Computed values

Si2VMo2N5 (R3m), +1.5% uniaxial strain along [0001], other dimensions held
functional: PET-OMAD-S (machine-learned potential)
total energy per atom referenced to zero strain: 3.082 meV per atom
uniaxial stress (tension positive): 7.525 GPa

AuBiAsI (R3m), in the AuBiAsBr lattice
functional: DFT-r2SCAN
remark: doubtful: the gap is so narrow that the bands may be crossed or inverted
calculated bandgap: 0.12 eV